Within r2SCAN+rVV10, BaPb3O4 (P-3m1, #164) is found to have a density of 7.10 g/cc, a decomposition energy (negative if stable) of 132 meV per atom and a cohesion energy of 4.45 eV per atom. V6CoRh (Pm-3, #200) was studied in r2SCAN meta-GGA, where its density equals 7.55 g/cc, its decomposition energy (negative if stable) equals 11 meV per atom, its cohesion energy equals 5.03 eV per atom and its D(EF) equals 0.57 per eV per atom.